| Compound | System | Theory | Remark | Result |
|---|---|---|---|---|
| In-segregated Mo(001)/TiN(001) coincidence interface | interfacial solute density of one atom per 0.79 nm², 8:9 surface cells in coincidence at 45°, TiN side strained by -0.7% and -0.7% | DFT-r2SCAN | not checked against measurements; an idealized interface, with no sites tried inside the TiN | free-surface segregation energy from a substitutional site in bulk Mo (negative if bound) (solute on the TiN fracture surface) -0.15 eV |
| Ag at the Σ5 (210)[001] symmetric tilt grain boundary in bcc Mo | one solute atom per 0.89 nm² | DFT-r2SCAN | not checked against measurements | free-surface segregation energy from a substitutional site in bulk Mo (negative if bound) (solute left where the cleavage finds it) -1.59 eV |